Q: What does r2SCAN on r2SCAN+rVV10 geometries give for a surface O atom (bonded to Si, and to Xe of the adsorbate; 0.8 Å below the adsorbate-free surface's top heavy atom) beside reacted XeF2 (split into FXe (on O) and F (on Si)) on dehydrated amorphous SiO$_2$ with strained, exposed Si sites and 1.4 free OH/nm² (adsorbed at a surface density of 0.69 × 10¹⁴ per cm²) (remark: one small patch, and a learned potential made the glass; the surface is metastable, as it has a lower form; other products may be lower)?
A: The Q$_{Bader}$ of O (ground state) is -1.29 e and the O Bader charge (core-hole state, incl. hole charge) is -0.79 e.

Task: estimate the r2SCAN result for the O$_{\mathrm{i}}$–Al$_{\mathrm{Zn}}$ pair in IGZO (P2/m, monoclinic) (Ga/Zn row ordering, q = +1, O site with 2 Ga neighbors at 1.89–1.90 Å and 2 Zn neighbors at 1.99–2.34 Å).
Answer: net Bader charge of one oxygen atom located 1.0 Å from the centre of the defect -0.78 e, net Bader charge of one oxygen atom located 1.8 Å from the centre of the defect -1.41 e, Bader charge of one O atom 2.0 Å from the defect center (lower value of the 2 types at that distance) -1.44 e, Bader charge of one O atom 2.0 Å from the defect center (higher value of the 2 types at that distance) -0.71 e, net Bader charge of one oxygen atom located 2.1 Å from the centre of the defect -1.42 e and net Bader charge of one gallium atom located 2.6 Å from the centre of the defect 1.89 e

Q: What does r2SCAN give for Y$_{\mathrm{Hf}}$ in hafnon (hafnium silicate) (charge -1, atom: O with 1 Si at 1.60 Å, 1 Hf at 2.17 Å and 1 Y at 2.22 Å, 2.2 Å from the defect)?
A: The QTAIM atomic charge of O in the ground state is -1.51 e and the Bader charge difference Δq of O (defective minus pristine crystal) is -0.03 e.

Task: estimate the r2SCAN result for O$_{\mathrm{i}}$ in m-hafnium oxide (q = 0, 3-fold coordinated O site, host O–Hf bond lengths 2.04–2.14 Å).
Answer: 2-atom average QTAIM charge for the lower-valued of 2 kinds of O site 2.6 Å from the defect centre -1.35 e, Bader charge of one O atom 2.6 Å from the defect center (higher value of the 2 types at that distance) -1.29 e, net Bader charge of one oxygen atom located 2.7 Å from the centre of the defect -1.29 e, net Bader charge of one oxygen atom located 2.8 Å from the centre of the defect -1.35 e, net Bader charge of one oxygen atom located 2.9 Å from the centre of the defect -1.35 e and net Bader charge of one oxygen atom located 3.1 Å from the centre of the defect -1.36 e